Computed values

| compound | symmetry | method | remark | ω$_{max}$(Γ) [1/cm] |
|---|---|---|---|---|
| Ag$_{2}$Sn$_{3}$PbAs$_{6}$ | P1 | MACE-MPA-0 (machine-learned potential) | without LO-TO splitting | 201 |